Simulation summary

Pd5HgAs (P4/mmm), neutral Hg-on-Pd antisite (11-fold site), 28-atom cell, from the pure elements / MACE-MPA-0 (machine-learned potential) / formation energy 1.05 eV
indium tin antimonide InSnSb (P3m1, no. 156), Pb-on-In substitution (Pb(In)), 1 in 9 / PET-MAD-S 1.6 (machine-learned potential) / substitutional energy 0.16 eV
CdNaRbTeSe (Ama2, no. 40) / SevenNet-0 (machine-learned potential) / max. Γ phonon freq. (computed cell) 169.3 cm-1 / formation energy referenced to the P2/m phases of RbNaCdTe2 and RbNaCdSe2 2.476 meV atom⁻¹
mercury rhodium fluoride HgRhF6 (R-3, no. 148), neutral Hg vacancy (V(Hg)), 32-atom cell / r2SCAN meta-GGA / total magnetic moment per cell 6 μB / largest on-site spin moment 0.913 μB
Ga4NAsPSb (C2, no. 5) / DFT (PBEsol) / formation energy referenced to the I-42m phases of Ga4NAs2Sb and Ga4NP2Sb 0.165 meV atom⁻¹
YbRh2 (Fd-3m) / r2SCAN meta-GGA (remark: 4f moments left out) / DOS near EF (about ±0.4 eV) 0.883 states/eV per atom / spin polarisation of the electronic states near the Fermi level -9.32 % / largest on-site spin moment 0.130 μB
magnesium scandium nitride Mg2Sc6N (Fm-3m, no. 225), neutral Sc interstitial (Sc(i)), 36-atom cell, from the pure elements / HSE06 hybrid DFT (remark: doubtful: it includes the strain energy of another functional's geometry) / formation energy 3.50 eV
intermetallic Mg6RhAg2 (P-3m1, no. 164), neutral Ag-on-Mg antisite (Ag(Mg)) (next to 4 Ag, 7 Mg and 3 Rh), 36-atom cell / r2SCAN meta-GGA / DOS near EF (about ±0.4 eV) 0.348 states/eV per atom
AlSiP3 (Pnma), (100) surface, 11.7 Å film / SCAN (remark: doubtful: the cells may differ in a second way, such as a distortion that only some of them made, so their differences needn't come from the stated change) / CBM depth below vacuum 5.03 eV
lead tin telluride Pb6SnTe7 (R-3, no. 148), P-on-Te substitution (P(Te)) (next to 5 Pb and 1 Sn), 1 in 14 / DFT-LDA (remark: doubtful) / substitutional energy 1.00 eV
intermetallic Sr2AuIn6 (P-3m1, no. 164), Sn-on-In substitution (Sn(In)), 1 in 36 / r2SCAN meta-GGA (remark: doubtful: the k-mesh, or the interpolation on it, may be too coarse) / substitutional energy -0.09 eV
(110) intermetallic Y8Zn2In surface (C2/m, no. 12), 14.4 Å film / DFT-LDA (remark: doubtful: it includes the strain energy of another functional's geometry) / surface energy γ 1.37 J/m^2
titanium vanadium nitride TiVN (P4/nmm, no. 129) / SCAN+rVV10 / DOS near EF (about ±0.4 eV) 0.459 states/eV per atom
La3Rh2PtSn3 (P-62m), (10-10) surface, 6.5 Å film / vdW-DF2 / work function 3.07 eV
intermetallic Zr2NbPd (P4/mmm, no. 123) / r2SCAN meta-GGA / DOS near EF (about ±0.2 eV) 0.775 states/eV per atom / ⟨vF⟩ 3.897 10⁵ m/s
Al2C (P-3m1), (11-20) surface, 7.7 Å film / MVS / work function 4.83 eV